Relaxed structures from a DFT study of interstitial F near the interface of amorphous HfO2 on amorphous In3GaZn2O8

They can include metastable forms and reference structures, such as a clean host or a free molecule. Learned potentials proposed many of the starting structures, and made any amorphous part.

A periodic cell (FGa10Hf40In30O160Zn20, charge +1), relaxed in r2SCAN:
261
Lattice="11 0 0 0 11 0 0 0 26.6804" pbc="T T T"
O 7.855 0.914 0.06
O 2.603 2.909 0.124
In 1.733 9.233 0.268
F 4.298 5.302 0.49
O 4.926 10.99 0.488
O 3.482 8.133 0.668
Ga 0.839 4.124 0.763
In 9.578 1.899 0.933
O 10.479 5.419 0.925
Zn 5.028 1.852 1.063
O 0.383 7.814 1.131
O 6.936 5.366 1.483
Zn 6.918 7.489 1.502
O 7.37 9.623 1.476
O 8.858 7.356 1.621
In 9.611 9.417 1.787
O 1.962 5.117 1.911
In 4.832 9.518 1.948
O 0.716 10.244 1.89
O 0.54 2.726 2.015
Zn 7.214 0.436 2.198
In 3.622 6.536 2.163
In 1.75 1.02 2.275
In 8.844 5.282 2.358
Ga 0.688 6.466 2.394
O 9.229 0.425 2.47
O 3.55 2.13 2.455
O 6.364 2.287 2.485
Zn 5.913 4.125 2.497
O 9.062 3.215 2.751
O 5.332 7.627 2.772
O 3.106 10.391 2.961
Zn 3.015 3.8 3.284
O 2.058 7.339 3.312
O 4.565 5.047 3.46
O 5.79 10.723 3.503
O 10.497 5.892 3.675
In 1.505 9.244 3.733
Zn 4.261 0.844 3.85
O 10.25 9.099 3.884
Zn 7.691 2.431 3.964
In 10.941 3.475 4.009
O 0.681 1.268 4.258
O 7.872 5.641 4.26
In 9.905 0.137 4.521
In 5.746 6.607 4.689
In 9.216 7.386 4.674
O 1.838 3.991 4.761
O 7.26 8.125 4.829
O 7.974 0.713 4.948
In 6.619 9.968 5.311
O 3.465 1.344 5.48
O 7.007 3.111 5.675
O 9.75 3.649 5.659
O 3.807 6.936 5.665
O 1.821 9.32 5.781
Ga 8.049 4.659 5.876
In 2.585 5.282 6.221
In 1.518 1.141 6.251
O 4.722 9.726 6.313
O 6.287 5.531 6.376
O 10.63 0.055 6.512
Ga 3.334 8.487 6.538
O 9.868 7.948 6.553
Ga 4.236 0.424 6.905
Zn 5.463 3.602 6.886
In 7.597 1.448 6.976
Zn 0.285 9.179 6.991
O 7.434 10.369 7.2
O 5.535 1.589 7.416
O 3.793 4.257 7.509
O 8.796 5.323 7.457
O 0.982 5.549 7.464
In 10.556 3.99 7.683
O 2.711 0.305 7.9
O 0.831 2.265 7.921
Ga 9.12 7.063 7.947
O 9.056 2.343 8.09
Zn 6.335 6.077 8.19
O 2.825 8.104 8.271
In 10.285 0.592 8.569
O 6.307 4.093 8.803
O 7.513 7.571 8.75
O 0.472 9.778 8.86
Zn 1.445 6.735 8.972
In 7.001 9.69 9.094
O 10.395 7.038 9.286
Zn 5.388 1.322 9.432
Zn 2.103 1.956 9.366
In 2.611 9.81 9.527
In 4.284 4.475 9.569
O 4.946 10.388 9.59
O 7.261 1.213 9.694
O 9.03 10.043 9.729
In 7.991 3.377 9.76
O 10.028 4.258 9.804
O 5.251 6.441 9.832
O 3.959 2.455 9.887
O 2.62 5.666 10.24
Ga 10.49 8.814 10.262
O 10.411 1.215 10.524
O 2.29 0.47 10.744
O 1.316 8.038 10.711
Ga 9.787 5.925 10.786
In 6.992 7.08 11.008
In 3.737 7.217 11.098
In 8.502 0.579 11.247
O 1.634 2.98 11.195
O 7.989 5.276 11.166
O 6.626 9.109 11.169
O 9.151 7.678 11.338
In 10.585 3.049 11.591
O 3.521 9.172 11.607
Ga 5.128 10.142 11.566
O 8.472 2.706 11.77
Zn 0.743 0.405 11.857
In 3.541 1.935 11.937
O 4.038 4.095 12.085
In 2.01 4.809 12.116
O 10.788 9.711 12.085
O 5.416 0.904 12.226
O 10.851 5.259 12.189
O 5.371 6.786 12.54
In 1.33 8.369 12.794
Zn 8.053 4.235 12.904
O 8.053 10.716 13.042
In 9.116 8.815 13.11
O 10.805 1.54 13.161
O 2.563 6.611 13.211
Ga 4.975 5.119 13.253
O 2.594 1.018 13.583
O 5.189 9.869 13.675
O 6.393 4.118 13.786
O 10.697 7.528 13.891
O 1.216 3.957 13.973
Zn 5.852 8.062 13.987
O 7.705 7.721 14.079
Hf 6.35 0.43 14.213
Zn 3.367 10.384 14.339
O 9.184 4.629 14.425
Hf 10.965 5.615 14.394
Zn 9.755 0.757 14.667
Hf 1.17 2.059 14.701
O 2.22 8.789 14.699
O 4.312 5.309 14.997
O 5.196 1.948 15.084
Hf 3.132 6.992 15.341
O 8.07 0.438 15.401
O 0.461 10.977 15.378
Zn 8.277 6.725 15.566
O 10.412 2.454 15.681
O 4.882 7.991 15.678
Hf 5.824 3.91 15.755
O 1.477 5.942 15.862
O 2.45 2.423 16.239
O 5.836 10.771 16.173
O 9.987 5.97 16.284
O 3.093 10.749 16.294
O 7.484 2.812 16.378
Hf 9.238 3.893 16.445
O 6.958 5.453 16.393
Hf 1.335 9.76 16.642
Hf 4.335 1.226 16.834
O 7.635 7.946 17.063
Hf 5.812 8.951 17.202
Hf 7.794 0.928 17.32
O 4.685 3.43 17.347
O 2.517 7.849 17.318
O 10.798 8.303 17.37
O 0.115 4.122 17.623
Hf 0.625 6.429 17.682
O 9.492 10.688 17.665
Hf 1.995 3.328 17.936
O 5.948 1.286 18.299
O 9.222 2.071 18.297
O 8.598 4.644 18.253
Hf 9.043 8.815 18.338
Hf 7.061 6.038 18.361
O 5.285 7.396 18.415
O 4.488 9.912 18.541
O 7.233 10.04 18.515
O 1.29 10.669 18.468
O 3.359 1.894 18.662
O 2.168 5.202 18.733
O 0.876 2.124 19.137
Hf 10.473 0.555 19.252
Hf 3.53 8.156 19.258
Hf 5.252 3.012 19.402
O 5.971 4.854 19.407
Hf 10.031 3.676 19.459
O 10.649 5.87 19.533
O 8.33 7.198 19.513
O 1.423 7.718 19.727
Hf 2.513 0.632 20.038
O 10.013 9.485 20.003
Hf 5.954 10.725 20.047
O 6.808 2.42 20.516
O 3.596 6.653 20.626
O 4.527 1.039 20.693
Hf 1.502 5.791 20.657
O 2.74 9.665 20.708
O 9.822 1.938 20.766
O 8.725 4.49 20.795
O 0.662 0.162 21.004
O 0.511 3.991 21.038
O 5.184 9.096 20.963
O 4.228 3.693 21.05
Hf 9.282 6.353 21.159
Hf 0.697 9.065 21.209
O 7.411 10.708 21.378
O 2.315 1.909 21.659
O 0.086 6.98 21.912
Hf 7.486 3.437 22.019
Hf 0.369 2.123 22.06
Hf 4.414 5.497 22.073
O 8.032 7.625 22.135
O 6.408 5.171 22.388
Hf 4.162 2.141 22.548
O 2.299 5.67 22.542
Hf 3.935 9.123 22.534
Hf 8.196 9.573 22.709
O 1.983 8.545 22.822
O 10.206 9.437 22.816
O 4.117 0.049 23.063
O 8.832 5.37 23.149
O 6.138 2.357 23.266
O 4.89 7.298 23.26
O 8.751 2.634 23.436
O 4.068 4.077 23.501
O 0.628 0.68 23.741
O 0.38 3.214 23.787
Hf 7.217 6.586 23.762
Hf 1.371 6.868 23.86
O 7.224 8.633 24.274
O 8.582 10.92 24.331
O 3.293 1.966 24.528
Hf 9.744 4.166 24.558
O 3.887 9.185 24.745
Hf 10.499 10.287 24.718
O 6.129 0.135 24.918
Hf 7.359 1.797 24.856
O 10.914 5.904 24.914
O 5.682 5.65 25.107
O 2.828 6.391 25.129
Hf 4.113 0.145 25.185
O 0.55 8.487 25.241
Hf 1.213 1.881 25.285
Hf 4.119 4.044 25.432
O 8.334 6.321 25.525
Hf 4.5 7.424 25.46
O 8.206 3.489 25.765
O 2.062 3.963 25.859
O 5.544 2.794 26.08
Hf 7.274 9.851 26.057
O 2.303 0.121 26.186
O 10.787 0.634 26.219
O 10.734 3.139 26.241
O 9.284 9.151 26.243
Zn 7.041 4.904 26.327
Hf 10.029 7.129 26.349
O 6.028 8.217 26.563

A periodic cell (FGa10Hf40In30O160Zn20, charge +1), relaxed in r2SCAN:
261
Lattice="11 0 0 0 11 0 0 0 26.6804" pbc="T T T"
O 7.929 0.993 0.012
F 8.263 6.81 0.043
O 5.979 8.423 0.024
O 4.279 5.679 0.344
In 1.653 9.292 0.317
O 4.919 0.048 0.567
Ga 0.825 4.08 0.749
O 3.38 8.229 0.736
O 10.453 5.428 0.86
In 9.633 1.813 1.014
Zn 4.988 1.919 1.072
O 0.214 7.818 1.127
O 7.577 9.654 1.435
O 6.91 5.296 1.544
Zn 6.95 7.554 1.658
O 0.518 2.655 1.95
In 9.669 9.361 1.928
O 1.898 5.051 1.989
In 4.73 9.519 1.983
O 0.724 10.224 1.957
In 3.637 6.456 2.151
Zn 7.226 0.376 2.303
In 1.75 0.999 2.384
O 3.49 2.184 2.433
In 8.816 5.292 2.366
Ga 0.66 6.44 2.4
O 8.74 7.484 2.515
O 9.244 0.409 2.555
O 6.274 2.196 2.624
Zn 5.927 4.082 2.614
O 9.053 3.2 2.756
O 5.293 7.637 2.826
O 3.098 10.429 3.086
O 2.048 7.346 3.23
Zn 2.97 3.795 3.381
O 4.532 5.006 3.535
O 5.806 10.629 3.524
O 10.539 5.736 3.677
Zn 4.388 0.946 3.799
In 1.566 9.209 3.879
Zn 7.729 2.399 3.998
In 10.901 3.53 4.014
O 10.381 9.16 4.038
O 0.663 1.344 4.282
O 7.819 5.556 4.297
In 9.934 0.161 4.61
In 9.124 7.404 4.621
In 5.7 6.548 4.74
O 1.817 3.842 4.912
O 7.969 0.657 4.981
O 7.159 8.023 5.111
O 3.517 1.372 5.43
In 6.596 9.922 5.379
O 6.992 3.044 5.693
O 9.721 3.615 5.699
O 3.789 6.872 5.779
Ga 8.005 4.614 5.894
O 1.854 9.131 5.922
In 1.554 1.433 6.234
In 2.566 5.229 6.309
O 6.206 5.41 6.405
O 4.704 9.705 6.391
O 9.829 7.955 6.514
O 10.734 0.121 6.559
Ga 3.383 8.413 6.687
Ga 4.206 0.427 6.87
Zn 5.421 3.544 6.903
In 7.589 1.429 7.007
Zn 0.239 9.196 6.984
O 7.45 10.36 7.243
O 5.521 1.548 7.442
O 8.721 5.342 7.47
O 0.933 5.585 7.481
O 3.728 4.131 7.57
In 10.485 4.03 7.712
O 2.671 0.412 7.849
Ga 9.062 7.106 7.911
O 0.818 2.372 7.964
O 9.037 2.327 8.135
Zn 6.415 6.016 8.181
O 2.962 8.095 8.495
In 10.319 0.605 8.59
O 6.306 4.024 8.825
O 7.479 7.591 8.759
O 0.492 9.752 8.885
Zn 1.327 6.699 9.028
In 6.998 9.709 9.132
O 10.312 7.044 9.27
Zn 5.371 1.313 9.448
Zn 2.07 2.087 9.413
In 2.598 9.983 9.465
In 4.313 4.442 9.604
O 4.868 10.394 9.613
O 7.238 1.151 9.738
In 7.978 3.345 9.805
O 9.993 4.269 9.829
O 5.296 6.382 9.776
O 9.048 10.044 9.752
O 3.955 2.442 9.935
O 2.633 5.653 10.2
Ga 10.473 8.794 10.284
O 10.411 1.242 10.54
In 3.708 7.385 10.638
O 2.247 0.541 10.76
Ga 9.741 5.94 10.797
O 1.205 7.883 10.76
In 6.949 7.08 11.05
O 1.612 3.038 11.204
O 7.951 5.278 11.186
O 6.541 9.103 11.155
In 8.526 0.571 11.273
O 9.107 7.687 11.351
In 10.575 3.075 11.636
O 3.413 9.165 11.589
Ga 5.047 10.14 11.584
O 8.459 2.701 11.809
Zn 0.718 0.399 11.883
In 3.515 1.967 11.976
O 4.006 4.104 12.099
In 2.001 4.881 12.09
O 10.788 9.701 12.095
O 5.377 0.907 12.24
O 10.816 5.274 12.198
O 5.207 6.836 12.459
In 1.331 8.348 12.799
Zn 8.072 4.265 12.93
O 8.016 10.684 13.044
In 9.097 8.801 13.13
O 10.764 1.53 13.178
Ga 4.948 5.177 13.216
O 2.251 6.509 13.441
O 2.562 1.018 13.594
O 5.135 9.864 13.645
O 6.381 4.191 13.758
O 1.178 3.927 13.947
Zn 5.776 8.043 13.929
O 10.647 7.567 13.952
O 7.631 7.659 13.993
Hf 6.322 0.421 14.185
Zn 3.336 10.382 14.348
O 9.198 4.678 14.448
Hf 0.02 5.648 14.398
Zn 9.729 0.772 14.698
Hf 1.138 2.07 14.701
O 2.199 8.797 14.723
O 4.312 5.328 14.985
O 5.199 1.974 15.055
O 8.035 0.452 15.402
Hf 3.085 6.967 15.369
O 0.432 10.994 15.394
Zn 8.276 6.714 15.497
O 4.848 7.989 15.647
O 10.384 2.481 15.701
Hf 5.818 3.926 15.713
O 1.485 5.847 15.948
O 5.778 10.769 16.123
O 2.439 2.444 16.229
O 9.987 5.993 16.316
O 3.068 10.78 16.297
O 7.48 2.834 16.382
O 6.987 5.441 16.388
Hf 9.228 3.932 16.474
Hf 1.323 9.775 16.634
Hf 4.315 1.257 16.797
O 7.624 7.978 16.979
Hf 5.792 8.955 17.14
Hf 7.785 0.964 17.316
O 4.699 3.443 17.325
O 2.498 7.842 17.318
O 10.795 8.334 17.337
O 9.492 10.72 17.647
O 0.06 4.111 17.676
Hf 0.614 6.466 17.679
Hf 1.945 3.332 17.922
O 5.914 1.281 18.263
O 9.212 2.079 18.318
O 8.552 4.632 18.339
Hf 7.008 6.042 18.334
Hf 9.021 8.845 18.262
O 5.285 7.394 18.378
O 4.48 9.898 18.507
O 7.221 10.057 18.466
O 1.278 10.674 18.479
O 3.346 1.925 18.657
O 2.156 5.186 18.721
O 0.866 2.117 19.149
Hf 10.464 0.565 19.246
Hf 3.545 8.153 19.263
Hf 5.232 3.002 19.364
O 5.926 4.865 19.412
O 8.308 7.225 19.417
Hf 10.001 3.686 19.498
O 10.644 5.902 19.512
O 1.434 7.73 19.705
Hf 2.512 0.655 20.04
O 10.009 9.442 19.973
Hf 5.918 10.7 19.996
O 6.869 2.437 20.393
Hf 1.506 5.787 20.613
O 3.581 6.591 20.58
O 4.539 1.027 20.689
O 2.741 9.687 20.701
O 9.798 1.96 20.777
O 5.156 9.064 20.903
O 0.641 0.175 21.002
O 0.534 3.978 21.016
O 8.83 4.595 21.004
Hf 9.313 6.499 21.042
O 4.263 3.609 21.081
Hf 0.712 9.08 21.176
O 7.386 10.734 21.335
O 2.332 1.879 21.702
Hf 7.482 3.365 21.942
O 0.116 7.002 21.884
Hf 4.383 5.399 22.033
O 8 7.713 22.008
Hf 0.37 2.128 22.072
O 6.431 5.118 22.326
O 2.3 5.587 22.482
Hf 3.961 9.107 22.534
Hf 4.166 2.105 22.636
Hf 8.187 9.619 22.665
O 2.014 8.534 22.787
O 10.201 9.42 22.785
O 4.208 0.006 23.091
O 4.923 7.263 23.052
O 6.217 2.312 23.224
O 8.971 5.574 23.246
O 8.892 2.669 23.338
Hf 6.9 6.755 23.518
O 4.115 4.06 23.582
O 0.619 0.657 23.724
O 0.5 3.196 23.814
Hf 1.45 6.836 23.782
O 7.112 8.739 24.203
O 8.611 10.976 24.271
O 8.716 6.294 24.531
O 3.283 1.847 24.568
Hf 9.831 4.087 24.584
Hf 10.509 10.235 24.683
Hf 7.499 1.767 24.775
O 3.9 9.098 24.767
O 0.099 5.8 24.915
O 6.145 0.241 25.012
O 2.932 6.279 24.958
O 5.913 5.957 25.121
Hf 4.135 0.051 25.235
O 0.633 8.448 25.21
Hf 1.23 1.796 25.308
O 8.081 3.605 25.555
Hf 3.837 4.272 25.552
Hf 4.514 7.378 25.755
O 9.311 9.095 26.094
Hf 7.334 9.881 26.073
O 10.821 0.529 26.222
O 10.629 3.072 26.206
Hf 10.165 7.102 26.181
O 2.332 0.163 26.27
O 5.334 3.15 26.304
O 2.164 3.488 26.281
Zn 6.721 4.699 26.409

A periodic cell (FGa10Hf40In30O160Zn20, net moment 1 μB), relaxed in r2SCAN:
261
Lattice="11 0 0 0 11 0 0 0 26.6804" pbc="T T T"
O 7.872 0.966 0.095
O 5.864 8.596 0.092
F 8.202 7.208 0.204
In 1.657 9.185 0.305
O 4.308 5.687 0.37
O 4.245 0.152 0.563
Ga 0.794 4.119 0.74
O 3.378 8.188 0.74
O 10.411 5.486 0.903
In 9.62 1.881 0.978
Zn 4.844 1.923 1.063
O 0.207 7.827 1.175
O 7.623 9.638 1.442
O 6.939 5.326 1.521
Zn 6.96 7.673 1.792
In 9.724 9.387 1.908
In 4.676 9.559 1.92
O 0.79 10.274 1.875
O 0.493 2.702 1.967
O 1.884 5.081 1.979
Zn 7.266 0.426 2.184
In 3.639 6.481 2.156
In 1.73 1.034 2.446
In 8.805 5.336 2.406
Ga 0.649 6.46 2.425
O 9.28 0.439 2.539
O 3.439 2.233 2.494
Zn 5.895 4.1 2.516
O 6.21 2.204 2.587
O 8.768 7.529 2.618
O 9.01 3.225 2.765
O 5.279 7.682 2.86
O 3.1 10.451 3.17
O 2.053 7.344 3.268
Zn 2.942 3.857 3.402
O 5.818 10.655 3.418
O 4.542 5.022 3.522
O 10.549 5.738 3.716
Zn 4.41 0.979 3.789
In 1.593 9.215 3.903
Zn 7.665 2.402 3.961
In 10.88 3.55 4.009
O 10.437 9.211 4.042
O 0.65 1.384 4.303
O 7.818 5.584 4.327
In 9.925 0.191 4.6
In 5.711 6.546 4.743
In 9.138 7.44 4.667
O 1.802 3.852 4.948
O 7.947 0.665 4.956
O 7.152 8.037 5.147
In 6.58 9.943 5.313
O 3.541 1.412 5.431
O 6.988 3.045 5.684
O 9.72 3.622 5.713
O 3.807 6.869 5.799
Ga 8.007 4.611 5.898
O 1.867 9.117 5.95
In 1.57 1.487 6.23
In 2.57 5.242 6.327
O 6.202 5.402 6.416
O 4.704 9.727 6.358
O 9.841 7.983 6.541
O 10.735 0.146 6.553
Ga 3.406 8.419 6.693
Ga 4.212 0.443 6.86
Zn 5.419 3.544 6.904
In 7.593 1.428 6.989
Zn 0.253 9.228 6.988
O 7.428 10.363 7.212
O 5.529 1.556 7.448
O 8.722 5.357 7.472
O 0.936 5.599 7.496
O 3.727 4.13 7.584
In 10.486 4.043 7.714
O 2.677 0.432 7.841
Ga 9.068 7.116 7.923
O 0.824 2.39 7.971
O 9.033 2.33 8.13
Zn 6.427 6.016 8.184
O 2.996 8.104 8.505
In 10.331 0.619 8.584
O 6.317 4.022 8.832
O 7.484 7.598 8.764
O 0.509 9.766 8.889
Zn 1.338 6.704 9.041
In 7.008 9.721 9.113
O 10.318 7.049 9.279
Zn 5.383 1.313 9.447
Zn 2.083 2.096 9.413
In 2.616 9.994 9.455
In 4.33 4.442 9.615
O 4.873 10.396 9.609
O 7.248 1.136 9.737
O 9.061 10.044 9.736
In 7.988 3.339 9.805
O 9.998 4.269 9.83
O 5.313 6.381 9.783
O 3.969 2.442 9.937
O 2.651 5.657 10.201
Ga 10.486 8.801 10.282
O 10.422 1.248 10.535
In 3.725 7.393 10.631
O 1.224 7.89 10.749
O 2.262 0.544 10.754
Ga 9.749 5.94 10.802
In 6.963 7.088 11.055
O 6.554 9.11 11.139
O 1.625 3.037 11.202
O 7.96 5.28 11.189
In 8.542 0.563 11.27
O 9.116 7.689 11.356
In 10.587 3.076 11.647
O 3.429 9.166 11.594
Ga 5.064 10.139 11.587
O 8.469 2.695 11.804
Zn 0.735 0.398 11.874
In 3.535 1.964 11.976
O 4.03 4.105 12.093
In 2.023 4.876 12.089
O 10.804 9.7 12.082
O 5.393 0.904 12.24
O 10.839 5.276 12.186
O 5.233 6.837 12.47
In 1.359 8.352 12.79
Zn 8.074 4.259 12.928
O 8.037 10.676 13.039
In 9.12 8.798 13.138
O 10.781 1.517 13.17
Ga 4.968 5.174 13.222
O 2.258 6.501 13.435
O 2.579 1.003 13.581
O 5.161 9.857 13.644
O 6.39 4.174 13.764
O 1.195 3.913 13.941
O 10.677 7.575 13.939
O 7.659 7.659 14.012
Zn 5.802 8.038 13.951
Hf 6.343 0.414 14.197
Zn 3.36 10.377 14.347
O 9.242 4.648 14.413
Hf 0.055 5.657 14.388
Zn 9.761 0.731 14.696
Hf 1.161 2.055 14.697
O 2.234 8.787 14.704
O 4.321 5.322 14.982
O 5.211 1.954 15.062
O 8.062 0.434 15.397
Hf 3.109 6.974 15.373
O 0.46 10.955 15.376
Zn 8.294 6.725 15.53
O 10.408 2.432 15.689
Hf 5.825 3.918 15.729
O 4.877 7.986 15.664
O 1.514 5.845 15.934
O 5.815 10.752 16.128
O 2.459 2.417 16.222
O 10.019 5.991 16.272
O 3.091 10.758 16.291
O 7.5 2.828 16.354
Hf 9.262 3.911 16.415
O 6.966 5.458 16.377
Hf 1.348 9.754 16.647
Hf 4.336 1.23 16.811
O 7.655 7.973 17.009
Hf 5.818 8.947 17.17
Hf 7.805 0.948 17.312
O 4.693 3.425 17.329
O 2.507 7.841 17.303
O 10.809 8.319 17.362
O 0.112 4.106 17.616
Hf 0.647 6.457 17.678
O 9.502 10.695 17.655
Hf 1.992 3.326 17.915
O 8.609 4.644 18.235
O 5.938 1.272 18.254
O 9.231 2.07 18.283
Hf 7.044 6.018 18.342
Hf 9.044 8.821 18.314
O 5.311 7.371 18.388
O 4.513 9.902 18.504
O 7.248 10.053 18.508
O 1.294 10.686 18.461
O 3.362 1.9 18.661
O 2.192 5.177 18.725
O 0.877 2.138 19.142
Hf 10.49 0.554 19.236
Hf 3.601 8.154 19.31
Hf 5.246 2.962 19.394
Hf 10.039 3.676 19.43
O 5.994 4.793 19.395
O 10.671 5.895 19.484
O 8.318 7.197 19.455
O 1.482 7.717 19.714
O 10.036 9.447 20.001
Hf 5.969 10.709 20.048
Hf 2.526 0.646 20.065
O 6.843 2.286 20.435
Hf 1.545 5.787 20.622
O 3.633 6.588 20.622
O 4.531 1.003 20.699
O 9.791 1.953 20.739
O 2.751 9.68 20.705
O 8.7 4.519 20.766
O 5.155 9.034 20.848
O 0.658 0.171 20.986
O 0.487 4.022 20.998
O 4.316 3.599 21.116
Hf 9.343 6.393 21.065
Hf 0.745 9.065 21.202
O 7.376 10.618 21.451
O 2.327 1.901 21.7
Hf 7.525 3.293 21.938
O 0.146 6.979 21.878
Hf 0.344 2.157 22.042
Hf 4.429 5.402 22.112
O 8.107 7.659 22.07
O 6.456 5.009 22.394
O 2.329 5.545 22.487
Hf 4.02 9.017 22.538
Hf 4.168 2.087 22.653
O 2.065 8.482 22.784
Hf 8.297 9.555 22.762
O 8.967 5.337 22.934
O 10.314 9.418 22.867
O 5.072 7.215 23.038
O 4.213 10.959 23.065
O 6.212 2.214 23.238
O 8.869 2.595 23.338
O 0.457 0.792 23.622
O 4.129 4.021 23.627
Hf 7.145 6.573 23.591
O 0.454 3.291 23.768
Hf 1.451 6.786 23.805
O 7.292 8.594 24.312
O 8.632 10.914 24.36
Hf 9.699 4.168 24.543
O 3.217 1.8 24.577
O 3.992 9.001 24.691
Hf 7.484 1.659 24.779
Hf 10.761 10.245 24.756
O 0.105 5.769 24.92
O 8.676 6.101 24.929
O 2.979 6.276 24.967
O 6.083 0.142 25.177
Hf 1.128 1.938 25.187
O 5.949 5.93 25.152
O 0.63 8.293 25.193
Hf 4.005 10.968 25.173
O 1.913 10.699 25.547
O 8.025 3.485 25.557
Hf 3.825 4.293 25.588
Hf 4.603 7.358 25.744
Hf 7.442 9.806 26.065
O 10.768 0.748 26.196
O 10.602 3.228 26.193
Hf 10.122 7.087 26.17
O 9.514 9.213 26.184
O 2.161 3.478 26.304
O 5.291 3.169 26.368
Zn 6.74 4.643 26.418
